DFT results

* Co8Ge [I4/mmm, tetragonal], face: (1 1 0): RPBE (remark: on (110)) potential of zero charge (RPBE) -0.45 V, Cdl (RPBE) 19.6 μF/cm²
* CsPt4Ge4 [I4/m, tetragonal]: RPBE (remark: on (100)) potential of zero charge (RPBE) -1.16 V, Cdl (RPBE) 12.5 μF/cm²